First-principles data

At the ωB97X-D3(BJ) level, the gas-phase abstraction Ir(EtCp)(CO)2 + H → Ir(cyclo[C(CHCH3)CHCHCHCH])(CO)2 + H2 shows a Hirshfeld charge of Ir in the first product of 0.05 e, a H–H bond distance (new bond, second product) of 0.76 Å and a H–H Mayer bond order (newly formed bond, second product) of 1.00.